Simulation summary

## CaPb2I6 (space group No. 156), +1.5% biaxial strain in the (0001) plane, other dimensions held
PET-OMat-S+D3(BJ) (machine-learned potential) results
energy relative to the unstrained cell: 1.987 meV/atom
mean in-plane stress, positive in tension: 0.500 GPa

## Y2Zr2O7 (space group Fd-3m), -2.4% biaxial strain in the (001) plane
PET-OMat-S+D3(BJ) (machine-learned potential) results
energy relative to the unstrained cell: 16.50 meV/atom
mean in-plane stress, positive in tension: -8.701 GPa